Calculated properties

1. gaseous BH2(NH3), name: amminedihydridoboron: ωB97X-D3(BJ) zero-point vibrational energy (ZPVE) 1.598 eV, lowest harmonic vibrational wavenumber 228 cm-1, ω_max (harmonic) 3600 cm-1
2. gas-phase dissociative electron attachment e⁻ + Ru(OMe)2 → Ru(OMe)⁻ + OCH3: PBE0-D3(BJ)//ωB97X-D3(BJ) (remark: not checked against measurements; a ground state's spin is unsure) thermochemical threshold at 0 K 2.50 eV
3. 5-layer stack of WS2 in AbA CaC AbA BcB CaC stacking, sites lettered from the bottom, anions in capitals: optB86b-vdW (remark: not checked against measurements) mean electrostatic potential at the atomic positions in layer 2 referenced to that in layer 1 (bottom layer counted first) 63.9 mV, mean electrostatic potential at the atomic positions in layer 3 referenced to that in layer 2 (bottom layer counted first) -57.1 mV, mean electrostatic potential at the atomic positions in layer 4 referenced to that in layer 3 (bottom layer counted first) -57.7 mV, mean electrostatic potential at the atomic positions in layer 5 referenced to that in layer 4 (bottom layer counted first) -64.3 mV
4. bare NiSi(010), in the setting Pnma, whose b is the shortest axis, surface Ni atom (bonded to 4 Si, and to C and Ga of the adsorbate; 0.5 Å above the adsorbate-free surface's top heavy atom) beside intact adsorbed GaMe3, coverage 0.89 per nm²: PBEsol ΔSCF on r2SCAN+rVV10 geometries (remark: its lab check passed, but had no case like this; the thin slab distorts; the surface is metastable, as it has a lower form; at best metastable, as a reacted form is lower) EB(Ni 2p3/2) − EB(substrate Ni 2p3/2) -0.65 eV
5. As dangling bond (backed by two Ga and one As) near the interface of Al2O3 on As-terminated GaAs(001), 1.6 Å into the GaAs from interface 2, the lower As-terminated (001) face of GaAs against Al2O3, total charge 0, reaction: As• + H2 → As-H + H: r2SCAN+rVV10 (remark: one path at one site in one model; the bonds that change differ from those named; the released atom ends up bonded, not free; not checked against measurements) reverse reaction barrier 0.23 eV
6. the gas-phase dissociation InCl2(OSiMe3) → InCl2 + OSiMe3: PBE0-D3(BJ)//ωB97X-D3(BJ) (remark: not checked against measurements) ΔE_diss(0 K) 3.50 eV
7. tetragonal (P42/nmc) HfO2 with Ca on 3.12% of the cation sites and compensating vacancies on 1.56% of the O sites, stress-free, one quasi-random Hf31CaO63 cell: HSE06 on r2SCAN+rVV10 geometries (remark: not checked against measurements) computed band gap (counting any defect levels) 5.88 eV
8. sinoite (Si2ON2), Pd(Si): DD-RSH-CAM (remark: less sure for a partly filled d or f shell; the host's gap may be too wide) triple acceptor level (3-/2-) above Ev 6.41 eV, triple acceptor level (3-/2-) below Ec 1.70 eV, transition level (4-/3-) above Ev 6.66 eV, transition level (4-/3-) below Ec 1.44 eV